Within r²SCAN+rVV10, tetragonal MoSi<sub>2</sub>(001) on a perovskite PrScO<sub>3</sub>(001) substrate (remark: this method failed a lab check: work of separation) is found to have a work of separation of 2.07 J/m². Dy on BeTe(001) was studied in r²SCAN with HSE06 band edges (remark: this method failed a lab check: a barrier's change between two contacts on one III–V crystal; this method failed a lab check: a barrier's change between two nitrides or other such compounds on Si or Ge; 4f levels left out), where its electron barrier equals 0.854 eV and its hole barrier equals 1.55 eV. fcc Al(100) on a triclinic HfZrO<sub>4</sub>(110) [baddeleyite (110)] substrate, fit 4 was studied in r²SCAN+rVV10, where its shortest distance across equals 1.82 Å and its interface dipole equals 1.59 eV. In the lab, Ga2O3 (C2/m) shows an electronic permittivity of 3.6 (β). β-Ga2O3 (C2/m) was studied in DFT (r2SCAN), where its electronic permittivity by r2SCAN equals 3.77. Within r²SCAN+rVV10, orthorhombic PtGe<sub>2</sub>(110) on a cubic BAs(110) substrate (remark: this method failed a lab check: work of separation) is found to have a work of separation of 1.53 J/m². Within r²SCAN+rVV10 with HSE06 band edges, monoclinic La<sub>2</sub>Si<sub>2</sub>O<sub>7</sub>(011) covered by hexagonal MoS<sub>2</sub>(0001) is found to have a valence offset (film less substrate) of 0.216 eV and a conduction offset (film less substrate) of -5.29 eV. Within r²SCAN+rVV10 with HSE06 band edges, orthorhombic CaNb<sub>2</sub>O<sub>4</sub>(010) covered by fcc Ag(111) (remark: this method failed a lab check: a barrier's change between two metals on one substrate) is found to have an electron barrier of 2.04 eV and a hole barrier of 0.0558 eV. Within r²SCAN+rVV10, cubic ScF<sub>3</sub>(110) on a cubic Rb<sub>2</sub>Se(110) substrate is found to have a work of separation of 0.880 J/m², a shortest distance across of 2.64 Å and an interface dipole of 3.01 eV. tetragonal AlInAs<sub>2</sub>(100) [zincblende (110)] on a hexagonal BN(0001) substrate was studied in r²SCAN+rVV10, where its work of separation equals 0.247 J/m², its shortest distance across equals 3.47 Å and its interface dipole equals 0.195 eV. CsCl-type SmRh(111) on a monoclinic Te<sub>2</sub>O<sub>5</sub>(10-1) substrate, fit 2 was studied in r²SCAN+rVV10, where its shortest distance across equals 2.22 Å and its interface dipole equals -2.66 eV. hexagonal YB<sub>2</sub>(10-11) on a tetragonal Na<sub>2</sub>HgO<sub>2</sub>(110) substrate, fit 4 was studied in r²SCAN+rVV10, where its shortest distance across equals 1.42 Å and its interface dipole equals 0.426 eV. F-43m InP(110) on Immm CsS(101) was studied in r²SCAN+rVV10 with HSE06 band edges, where its valence offset (film less substrate) equals 1.15 eV and its conduction offset (film less substrate) equals -0.170 eV.